DFT results

compound & symmetry & case & method & remark & result \\
\hline
monoclinic Zr$_6$NbMoC$_8$ & C2/m & sulfur replacing carbon (site 2 of 4), 1-in-24 replacement & r2SCAN-L & doubtful: the cell's symmetry or starting geometry may have kept it from a lower structure & density of states within about 0.4 eV of the Fermi energy 0.256 states/eV per atom \\
orthorhombic ordered AlP$_{0.25}$As$_{0.75}$ & Amm2 & tellurium replacing phosphorus, 1-in-4 replacement & DFT (PBEsol) & - & calculated largest gap near E$_F$ 1.272 eV; calculated energy gap between occupied and unoccupied states 0.000 eV \\